{"formula": "RbIrSe2", "sg": "R-3m", "xc": "r2SCAN", "mean electron mass [m_e]": 0.32}